Simulation summary

We ran r²SCAN+rVV10 on the (001) surface plane of AgZn2AlTe4 (silver zinc aluminum telluride) (#121) and found that its surface energy per unit area is 0.48 J m-2.

When the (101) surface plane of Nb4CoSi (niobium cobalt silicide) (#124) (spin polarisation off) is calculated with PBEsol, the surface energy per unit area is 2.72 J m-2.

When Mg2BN2Br(110) surface (#15) is calculated with r2SCAN, the surface energy per unit area is 0.67 J m-2.

We ran r2SCAN on the (110) surface plane of Li3SrPd intermetallic (#107) and found that its surface energy per unit area is 0.46 J m-2.

When the (01-18) surface of Hf4CN3 (R-3m) is calculated with r2SCAN, the surface energy per unit area is 1.74 J m-2.

We ran r2SCAN on the (11-20) surface plane of K2LiMnH6 (potassium lithium manganese hydride) (#164) and found that its surface energy per unit area is 0.37 J m-2.

We ran r²SCAN+rVV10 on the (311) surface of In2GeI8 (C2/m) and found that its surface energy per unit area is 0.15 J m-2.

We ran r2SCAN on cementite-type Fe3B(121) surface and found that its surface energy per unit area is 2.73 J m-2.

We ran r2SCAN on the (100) surface plane of TiTa2O6 (titanium tantalum oxide) (#136) and found that its surface energy per unit area is 1.05 J m-2.

When Ag2I3Br(10-1) surface (#11) is calculated with r²SCAN+rVV10 (remark: perhaps lowered by a distortion), the surface energy per unit area is 0.23 J m-2.

We ran r2SCAN on the (10-11) surface plane of ZrRhSn intermetallic (#190) and found that its surface energy per unit area is 1.54 J m-2.

We ran r2SCAN on the (10-10) surface of Tc3Co (P63/mmc) and found that its surface energy per unit area is 2.72 J m-2.

When the (11-2) surface plane of TiV5 intermetallic (#12) is calculated with PBEsol, the surface energy per unit area is 2.47 J m-2.

When the (10-13) surface plane of VFeSb (vanadium iron antimonide) (#194) is calculated with r2SCAN, the surface energy per unit area is 0.78 J m-2.

We ran r2SCAN on half-Heusler FeTiTe(111) surface (spin polarisation off) (remark: may be polar) and found that its surface energy per unit area is 1.68 J m-2.

When the (221) surface plane of Mg3MnS4 (magnesium manganese sulfide) (#215) is calculated with r2SCAN (remark: may be polar), the surface energy per unit area is 0.91 J m-2.

When Mg2SiO4(130) surface (#36) is calculated with r2SCAN, the surface energy per unit area is 0.88 J m-2.

We ran r2SCAN on the (20-1) surface plane of Li2Ta3N5 (lithium tantalum nitride) (#12) and found that its surface energy per unit area is 1.33 J m-2.

When the (21-31) surface of La3YO6 (R-3) is calculated with r2SCAN, the surface energy per unit area is 1.04 J m-2.

We ran r2SCAN on CdAsP(010) surface (#24) and found that its surface energy per unit area is 0.60 J m-2.

We ran r2SCAN on the (10-12) surface plane of ZrMn2 intermetallic (#194) and found that its surface energy per unit area is 2.10 J m-2.

We ran r2SCAN on the (011) surface plane of Tm6Ni2Hg intermetallic (#71) (spin polarisation off) and found that its surface energy per unit area is 1.29 J m-2.

When the (10-11) surface plane of Mn7F16 (manganese fluoride) (#148) is calculated with r²SCAN+U, the surface energy per unit area is 0.51 J m-2.

We ran r2SCAN on the (11-2) surface plane of Ni7Pd3 intermetallic (#12) and found that its surface energy per unit area is 1.72 J m-2.